At the PBEsol level, Sr2TiSnO6 (space group Fm-3m) shows a ΔH_f of -2.80 eV per atom.